First-principles data

Crystal & System & Functional & Remark & Result \\
\hline
gas-phase formation of MoHF5 and SiHCl2F from MoF6 and SiH2Cl2 via ligand exchange & - & PBE0-D3(BJ)//ωB97X-D3(BJ) & not checked against measurements & enthalpy change of the reaction at 298 K -23.3 kJ/mol \\
the gas-phase reaction Pt(MeCp)(CH3)3 → Pt(MeCp)(CH3) + C2H6 & - & ωB97M(2)//PBE0-D3(BJ) & not checked against measurements; a ground state's spin is unsure & reaction enthalpy Δ_rH at T = 298 K 108.2 kJ/mol \\
gas-phase reaction Zr(NMe2)3(NiPr2) → Zr(NHiPr)(NMe2)3 + propene & - & ωB97M-V//PBE0-D3(BJ) & not checked against measurements & reaction enthalpy ΔH_r at T = 298 K 73.8 kJ/mol; Gibbs energy change on reaction at 298 K and 1 bar 15 kJ/mol; Gibbs energy change on reaction at 500 K and 1 bar -26 kJ/mol; Gibbs energy change on reaction at 700 K and 1 bar -66 kJ/mol \\
gas-phase reaction BMe2(NiPr2) → BMe2(NHiPr) + propene & - & ωB97M(2)//PBE0-D3(BJ) & not checked against measurements & reaction enthalpy ΔH_r at T = 298 K 52.0 kJ/mol \\
the gas-phase protolysis SiHCl3 + HI → SiCl3I + H2 & - & PW6B95-D3(BJ)//ωB97X-D3(BJ) & - & enthalpy change of the reaction at 298 K -58.4 kJ/mol \\
gas-phase reaction HfCpCl3 + Si(NH2)4 → Hf(NHSi(NH2)3)Cl3 + CpH & second reactant: a molecular model of an amino group; surface modeled: silicon nitride & ωB97M-V//ωB97X-D3(BJ) & not checked against measurements; the pair has a much lower bound form, so the molecule may stay on the site instead; the new group bends back onto the metal, which a surface may not allow & enthalpy change of the reaction at 298 K 13.7 kJ/mol; reaction free energy ΔG at 100 °C and 1 bar 12.8 kJ/mol; reaction free energy ΔG at 200 °C and 1 bar 13.2 kJ/mol; reaction free energy ΔG at 300 °C and 1 bar 13.9 kJ/mol; reaction free energy ΔG at 400 °C and 1 bar 14.7 kJ/mol \\
gas-phase reaction RhF5 → RhF4 + F & - & r2SCAN+rVV10//PBE0-D3(BJ) & not checked against measurements & reaction enthalpy Δ_rH at T = 298 K 186.5 kJ/mol \\
gas-phase reaction SiMe3(NC4H8) + NH3 → SiMe2(NH2)(NC4H8) + CH4 & NC4H8: pyrrolidino & r2SCAN-D4//PBE0-D3(BJ) & - & reaction enthalpy ΔH_r at T = 298 K -65.5 kJ/mol \\
the gas-phase ligand exchange InF3 + Al(CH3)3 → In(CH3)F2 + Al(CH3)2F & - & PW6B95-D3(BJ)//ωB97X-D3(BJ) & not checked against measurements & enthalpy change of the reaction at 298 K -170.9 kJ/mol \\
the gas-phase reaction TiEt4 + H2S → TiEt3(SH) + C2H6 & - & CCSD(T)//PBE0-D3(BJ) & not checked against measurements & reaction enthalpy ΔH_r at T = 298 K -143.3 kJ/mol \\
gas-phase reaction HCN → CN + H & - & rev-vdW-DF2//PBE0-D3(BJ) & - & reaction enthalpy Δ_rH at T = 298 K 526.4 kJ/mol \\
gas-phase reaction WOCl4 → WOCl3 + Cl & - & RPBE//PBE0-D3(BJ) & - & reaction enthalpy Δ_rH at T = 298 K 277.8 kJ/mol \\
gas-phase reaction TiCp(NMe2)3 + NH3 → Ti(NH2)(NMe2)3 + CpH & - & CCSD(T)//PBE0-D3(BJ) & not checked against measurements & reaction enthalpy ΔH_r at T = 298 K 75.4 kJ/mol \\
the gas-phase abstraction Zn(CH3)2 + CH3 → Zn(CH2)(CH3) + CH4 & - & CCSD(T)//ωB97X-D3(BJ) & - & enthalpy change of the reaction at 298 K -17.0 kJ/mol \\
gas-phase reaction AlH2F → AlH2 + F & - & optB88-vdW//PBE0-D3(BJ) & not checked against measurements & reaction enthalpy Δ_rH at T = 298 K 664.5 kJ/mol \\
the gas-phase oxidative addition Co(CO)2(NO) + HCl → CoHCl(CO)2(NO) & - & r2SCAN-D4//ωB97X-D3(BJ) & the same calculation in ωB97M-V missed its lab check on transition metals' reaction enthalpies; spin-contaminated; the path may end in a higher isomer of the product & enthalpy change of the reaction at 298 K -38.5 kJ/mol \\